First-principles data

| Crystal | System | Theory | Remark | Result |
|---|---|---|---|---|
| anatase-based superlattice with TiO2 and SnO2 layers parallel to the (100) plane | 1 and 1 cation planes in turn, stress-free, space group Pmma, the ideal anatase cell's axes, single domain at 0 K and fixed strain | r²SCAN+rVV10 with PBEsol's Born charges and ε∞ | this method missed its lab check | permittivity between fields of ±1 MV/cm (normal to the layers) 59.9; polarization induced by 1 MV/cm (normal to the layers) 5.22 μC/cm²; energy density stored at 1 MV/cm (normal to the layers) 2.47 J/cm³ |
| (Be, H) co-doped anatase TiO2 (1 Be_Ti + 2 H_i in 16 f.u.) | most stable of the configurations tested, unstressed P1 structure, axes as in ideal anatase with a ≤ b, single-domain constant-strain values at 0 K | r²SCAN+rVV10 with PBEsol's Born charges and ε∞ | this method missed its lab check | permittivity between fields of ±1 MV/cm (along b) 58.7; polarization induced by 1 MV/cm (along b, in the stiffer sense) 4.88 μC/cm²; energy density stored at 1 MV/cm (along b, in the stiffer sense) 2.40 J/cm³; polarization induced by 1 MV/cm (along b, in the softer sense) 5.33 μC/cm²; energy density stored at 1 MV/cm (along b, in the softer sense) 2.69 J/cm³ |